Simulation summary

amorphous SiO2 with 4.1 OH per nm², C atom (in C12H14Hf; bonded to 3 H and C; one of 2 alike) of the adsorbed product of the step O-H* + O-Hf(MeCp)2(OMe)* → (O)2Hf(MeCp)2* + MeOH (earlier: Hf(MeCp)2Me(OMe) binds at O-H and loses Me as CH4), coverage 0.69 per nm²; PBEsol ΔSCF on r2SCAN+rVV10 geometries (remark: not checked against measurements; one small patch, and a learned potential made the glass; the surface is metastable, as it has a lower form; the product may have lower forms); core-level C 1s binding-energy shift (relative to C bonded to 3 H and C in gaseous Hf(MeCp)2Me(OMe)) 0.15 eV